DFT results

DFT-r2SCAN predicts that an extra Cl atom in amorphous Ru80P20 (mean over cells) (remark: not checked against measurements; a most stable site has a host atom moved to another place, and a lower one may have been missed; a site's energy may be too low, if the glass itself settled; a learned potential made the glass) has a ZPE correction to the solution energy at the lowest-energy site, relative to gaseous Cl2 of 0.03 eV and a ZPVE correction to the diffusion activation energy of 0.00 eV. DFT-r2SCAN predicts that an extra H atom in amorphous Ta75Si25 (mean over cells) (remark: this method missed its lab check on diffusion barriers; a learned potential made the glass) has a ZPE correction to the solution energy at the lowest-energy site, relative to gaseous H2 of 0.07 eV, a ZPE correction to the permeation activation energy, relative to gaseous H2 of 0.07 eV and a ZPVE correction to the diffusion activation energy of 0.00 eV. DFT-r2SCAN predicts that an excess argon atom in a-Ta36Si14N50 (results from individual cells averaged) (remark: not checked against measurements; the glass itself settled at a site, which makes this unsure; a most stable site has a host atom moved to another place, and a lower one may have been missed; a learned potential made the glass) has a zero-point correction to the solution energy at the most stable site (from Ar gas) of 0.04 eV.